formula  space group  method  electron-phonon resistivity at 300 K [μΩ-cm]  experimental value
tetragonal ZrTi2Ru3  P4/mmm  PBEsol  7.2  -
hexagonal AuCu  P-6m2  r2SCAN  5.0  AuCu (Fm-3m): resistivity = 14 μΩ cm (atomically disordered)